Calculated properties

DFT-PBEsol predicts that monoclinic Ga3In2As3Sb2 (No. 8) has a θD from elastic constants of 257.6 K.

Stillinger-Weber (force field) gives orthorhombic HgCd2Te3 (No. 36) a θD from elastic constants of 169.9 K.

DFT (r2SCAN) predicts that Ba4AlInSn2As2 (Pm) has a θD from elastic constants of 181.1 K.

hybrid DFT (HSE06) gives monoclinic Au2CuBa4 (No. 12) a θD from elastic constants of 123.2 K.